Simulation summary

1. Li2BaGeO4 (I-42m): rigid-ion Morse (force field) (remark: without LO-TO splitting) maximum zone-center phonon frequency (no LO-TO splitting) 817 cm⁻¹
2. AuZn2Ga (P4/mmm): PET-MAD-S 1.6 (machine-learned potential) (remark: without LO-TO splitting) maximum zone-center phonon frequency (no LO-TO splitting) 224 cm⁻¹
3. ordered Ba0.5Ca0.5PtGa (P-3m1): SevenNet-l3i5 (machine-learned potential) (remark: without LO-TO splitting) maximum zone-center phonon frequency (no LO-TO splitting) 177 cm⁻¹
4. MoVF6 (R-3): GGA-PBEsol (remark: without LO-TO splitting) maximum zone-center phonon frequency (no LO-TO splitting) 502 cm⁻¹
5. Ni3Fe4 (R3m): PET-OMat-S (machine-learned potential) (remark: without LO-TO splitting) maximum zone-center phonon frequency (no LO-TO splitting) 289 cm⁻¹
6. Ni2Pt3Co2Fe (P4mm): GGA-PBEsol (remark: without LO-TO splitting) maximum zone-center phonon frequency (no LO-TO splitting) 263 cm⁻¹
7. CuNaC2 (P4/mmm): GGA-PBEsol (remark: without LO-TO splitting) maximum zone-center phonon frequency (no LO-TO splitting) 1967 cm⁻¹
8. In2TaTi3C2 (P3m1): MACE-MPA-0 (machine-learned potential) (remark: without LO-TO splitting) maximum zone-center phonon frequency (no LO-TO splitting) 533 cm⁻¹
9. Cs2Rh2NiS4 (Fmmm): GGA-PBEsol (remark: without LO-TO splitting) maximum zone-center phonon frequency (no LO-TO splitting) 391 cm⁻¹
10. VNbS5 (P21/m): rVV10 (remark: without LO-TO splitting) maximum zone-center phonon frequency (no LO-TO splitting) 494 cm⁻¹
11. Al3Ti2 (I4/mmm): EAM (force field) (remark: doubtful: it relaxed to a cell whose proportions differ from the given one's by over 8%; without LO-TO splitting) maximum zone-center phonon frequency (no LO-TO splitting) 364 cm⁻¹
12. Co3Ti4 (P63/m): MEAM (force field) (remark: without LO-TO splitting) maximum zone-center phonon frequency (no LO-TO splitting) 326 cm⁻¹
13. Al2GaCuIr2Ti3 (Amm2): GGA-PBEsol (remark: without LO-TO splitting) maximum zone-center phonon frequency (no LO-TO splitting) 359 cm⁻¹
14. Cr2Y2CSi2 (C2/m): GGA-PBEsol (remark: without LO-TO splitting) maximum zone-center phonon frequency (no LO-TO splitting) 678 cm⁻¹
15. Cu5Pt4Co (P-1): GGA-PBEsol (remark: without LO-TO splitting) maximum zone-center phonon frequency (no LO-TO splitting) 239 cm⁻¹
16. RuBa2NaO6 (Fm-3m): GGA-PBEsol (remark: without LO-TO splitting) maximum zone-center phonon frequency (no LO-TO splitting) 750 cm⁻¹
17. AgPdCaSi2 (I-4m2): GGA-PBEsol (remark: without LO-TO splitting) maximum zone-center phonon frequency (no LO-TO splitting) 414 cm⁻¹
18. ordered RbCl0.8I0.2 (C2/m): GGA-PBEsol (remark: without LO-TO splitting) maximum zone-center phonon frequency (no LO-TO splitting) 136 cm⁻¹
19. BiCs2F6 (P-3m1): GGA-PBEsol (remark: without LO-TO splitting) maximum zone-center phonon frequency (no LO-TO splitting) 457 cm⁻¹
20. Hg2MgTe3 (Cc): GGA-PBEsol (remark: without LO-TO splitting) maximum zone-center phonon frequency (no LO-TO splitting) 250 cm⁻¹
21. Al5NiCo2Ru2 (R-3m): SevenNet-l3i5 (machine-learned potential) (remark: without LO-TO splitting) maximum zone-center phonon frequency (no LO-TO splitting) 346 cm⁻¹
22. La5As4Bi (I4/mmm): GGA-PBEsol (remark: without LO-TO splitting) maximum zone-center phonon frequency (no LO-TO splitting) 177 cm⁻¹
23. Au4In3Sb3 (P3m1): MACE-MPA-0 (machine-learned potential) (remark: without LO-TO splitting) maximum zone-center phonon frequency (no LO-TO splitting) 122 cm⁻¹
24. NiPd2Co2 (I4mm): EAM (force field) (remark: without LO-TO splitting) maximum zone-center phonon frequency (no LO-TO splitting) 281 cm⁻¹
25. LaSc2Rh9 (C2/m): GGA-PBEsol (remark: without LO-TO splitting) maximum zone-center phonon frequency (no LO-TO splitting) 310 cm⁻¹
26. AgAuTa (P4/nmm): EAM (force field) (remark: without LO-TO splitting) maximum zone-center phonon frequency (no LO-TO splitting) 144 cm⁻¹
27. Co6BSn2 (Fm-3m): SevenNet-0 (machine-learned potential) (remark: without LO-TO splitting) maximum zone-center phonon frequency (no LO-TO splitting) 629 cm⁻¹
28. Ba3In2Bi4 (C2/m): GGA-PBEsol (remark: without LO-TO splitting) maximum zone-center phonon frequency (no LO-TO splitting) 129 cm⁻¹
29. Pt2TiMgSr (I-4m2): GGA-PBEsol (remark: without LO-TO splitting) maximum zone-center phonon frequency (no LO-TO splitting) 316 cm⁻¹
30. Ga3PdSc2 (P63/mmc): PET-OMat-S (machine-learned potential) (remark: without LO-TO splitting) maximum zone-center phonon frequency (no LO-TO splitting) 271 cm⁻¹
31. Pd4Ni (I4/mmm): GGA-PBEsol (remark: without LO-TO splitting) maximum zone-center phonon frequency (no LO-TO splitting) 246 cm⁻¹
32. PdNi3 (R-3m): r²SCAN (remark: without LO-TO splitting) maximum zone-center phonon frequency (no LO-TO splitting) 284 cm⁻¹